DFT results

1. MgO in Fm-3m, Cd on Mg's site, charge +1, spin 1/2, about D2h symmetry, nucleus: Mg with 6 O at 2.06 to 2.15 Å, 2.15 Å from the atom with the most spin, mean of 4 alike: r2SCAN on HSE06 geometries (remark: the isotropic part lacks core polarization) A_iso(²⁵Mg) 1.02 MHz, axial component b of the ²⁵Mg hyperfine tensor (A_∥ = A_iso + 2b) 0.05 MHz
2. theta-Al2O3 in C2/m, no. 12, Mg replacing Al, charge 0, spin 1/2, on the Al site with 6 O at a mean 1.93 Å, about C1 symmetry, nucleus: Mg with 6 O at 1.96 to 2.12 Å, part of the defect, 2.12 Å from the atom with the most spin: PBEsol on HSE06 geometries (remark: HSE06, which gave the structure, may spread the hole too far; the isotropic part lacks core polarization) A_iso(²⁵Mg) 1.46 MHz, axial component b of the ²⁵Mg hyperfine tensor (A_∥ = A_iso + 2b) -0.11 MHz
3. ferroelectric orthorhombic HfO2, Mg replacing Hf, charge -1, spin 1/2, about C1 symmetry, nucleus: Mg with 6 O at 2.10 to 2.22 Å, part of the defect, 2.11 Å from the atom with the most spin: DD-PBE0 on HSE06 geometries (remark: this charge is never the stable one; the electron may be partly the host's own; the isotropic part lacks core polarization) A_iso(²⁵Mg) 2.60 MHz, axial component b of the ²⁵Mg hyperfine tensor (A_∥ = A_iso + 2b) -0.25 MHz